{"compound": "Pd5ZnS", "space_group": "P4/mmm", "method": "r²SCAN", "⟨V_Bader⟩(Pd) [Å3]": 15.9, "⟨V_Bader⟩(Zn) [Å3]": 11.3, "⟨V_Bader⟩(S) [Å3]": 13.7}
{"compound": "MgIn2F8", "space_group": "No. 12", "method": "r²SCAN", "⟨V_Bader⟩(Mg) [Å3]": 4.5, "⟨V_Bader⟩(In) [Å3]": 10.8, "⟨V_Bader⟩(F) [Å3]": 13.7}
{"compound": "BaCuNpSe4", "space_group": "P21/m", "method": "r²SCAN+rVV10", "⟨V_Bader⟩(Ba) [Å3]": 26.4, "⟨V_Bader⟩(Cu) [Å3]": 13.4, "⟨V_Bader⟩(Np) [Å3]": 20.3, "⟨V_Bader⟩(Se) [Å3]": 29.2}
{"compound": "Sc5Co2Pt", "space_group": "No. 140", "method": "r²SCAN", "⟨V_Bader⟩(Sc) [Å3]": 12.5, "⟨V_Bader⟩(Co) [Å3]": 23.8, "⟨V_Bader⟩(Pt) [Å3]": 39.1}
{"compound": "κ-Ga2O3", "space_group": "Pna21", "method": "r²SCAN", "⟨V_Bader⟩(Ga) [Å3]": 7.4, "⟨V_Bader⟩(O) [Å3]": 12.0}
{"compound": "LaMgIr", "space_group": "No. 189", "method": "r²SCAN", "⟨V_Bader⟩(La) [Å3]": 22.4, "⟨V_Bader⟩(Mg) [Å3]": 7.3, "⟨V_Bader⟩(Ir) [Å3]": 37.6}
{"compound": "HfZr2Ni3PdAs4", "space_group": "No. 6", "method": "r²SCAN", "⟨V_Bader⟩(Hf) [Å3]": 13.7, "⟨V_Bader⟩(Zr) [Å3]": 13.7, "⟨V_Bader⟩(Ni) [Å3]": 13.3, "⟨V_Bader⟩(Pd) [Å3]": 17.3, "⟨V_Bader⟩(As) [Å3]": 20.8}
{"compound": "Mn3Cr2O8", "space_group": "C2/m", "method": "r²SCAN+U", "⟨V_Bader⟩(Mn) [Å3]": 7.6, "⟨V_Bader⟩(Cr) [Å3]": 7.9, "⟨V_Bader⟩(O) [Å3]": 12.2}
{"compound": "CePdGa5", "space_group": "P4/mmm", "method": "r²SCAN", "⟨V_Bader⟩(Ce) [Å3]": 19.7, "⟨V_Bader⟩(Pd) [Å3]": 19.9, "⟨V_Bader⟩(Ga) [Å3]": 18.6}
{"compound": "WPt6Au", "space_group": "P4/mmm", "method": "r²SCAN", "⟨V_Bader⟩(W) [Å3]": 12.2, "⟨V_Bader⟩(Pt) [Å3]": 16.0, "⟨V_Bader⟩(Au) [Å3]": 16.2}
{"compound": "Ta3VMo4", "space_group": "No. 123", "method": "r²SCAN", "⟨V_Bader⟩(Ta) [Å3]": 15.4, "⟨V_Bader⟩(V) [Å3]": 11.2, "⟨V_Bader⟩(Mo) [Å3]": 17.8}
{"compound": "Sr4PtAg", "space_group": "No. 123", "method": "r²SCAN", "⟨V_Bader⟩(Sr) [Å3]": 25.8, "⟨V_Bader⟩(Pt) [Å3]": 56.1, "⟨V_Bader⟩(Ag) [Å3]": 58.1}